First-principles data

r²SCAN gives LiOTl [No. 186] an average high-frequency dielectric constant of 6.543 and an orientationally averaged refractive index in the long-wavelength limit of 2.558. rev-vdW-DF2 predicts that NbInF3 [Pm-3m] (remark: doubtful: it includes the strain energy of another functional's geometry) has a formation energy of -1.75 eV atom⁻¹. HSE06 predicts that Co2Si3W [No. 115] (remark: doubtful: it includes the strain energy of another functional's geometry) has a formation energy of -0.20 eV atom⁻¹. PET-OMat-S (machine-learned potential) predicts that Ag3Cu2NiSn2 [No. 160] (under an applied pressure of 4 GPa) has a cell volume per atom of 16.1 A^3/atom. PBEsol predicts that IrLa6O12 [No. 148] has a computed VBM–CBM gap of 0.55 eV. r²SCAN gives AsMoP [No. 29] (+2% biaxial strain parallel to (001)) a longest P bond length in the first coordination shell of 2.533 Å and a strain perpendicular to the (001) plane of -1.304 %. r²SCAN predicts that K2MnSe2 [No. 72] (remark: not the ground state) has a formation energy of -1.27 eV atom⁻¹. EAM (force field) predicts that AgCo3Cu4 [No. 10] has a VRH shear modulus G of 39.15 GPa, an isotropic Young's modulus in the Voigt–Reuss–Hill (VRH) scheme of 106.7 GPa, a ν_VRH of 0.362, an aggregate compressional wave velocity V_P of 4.483 km s⁻¹, a transverse elastic wave velocity in the polycrystal of 2.084 km s⁻¹ and an elastic-constant Debye temperature T_D of 301.8 K. PBEsol predicts that Au2GeO3 [Imm2] has a cell volume per atom of 14.8 A^3/atom. PET-MAD-S 1.6+D3(BJ) (machine-learned potential) predicts that S4SnTi [No. 82] has a formation energy of -0.89 eV atom⁻¹. WC gives Fe4MnV5 [No. 123] (remark: doubtful: it includes the strain energy of another functional's geometry) a formation energy of -0.09 eV atom⁻¹. PBEsol predicts that AlBSb2 [No. 8] has a volumetric mass density of 6.084 g/cc, a mean NN distance of 2.285 Å, a cell parameter a of 5.921 Å, a lattice parameter b of 5.051 Å, a c-axis lattice parameter of 5.538 Å and a lattice angle β of the conventional cell of 112.0 degrees.